Simulation summary

Within r²SCAN on HSE06 geometries, Ge on Si's site next to interstitial H in diamond cubic Si (space group Fd-3m) (charge 0, spin 1/2, about C3v symmetry, nucleus: Si with 4 Si at 2.34 to 2.36 Å, 8.15 Å from the atom with the most spin, mean of 3 alike) (remark: this charge is never the stable one; probably depends on the cell's size; the isotropic part lacks core polarization) is found to have an isotropic ²⁹Si hyperfine coupling a of -23.8 MHz and an axial ²⁹Si hyperfine coupling b (A∥ = a + 2b) of -0.76 MHz.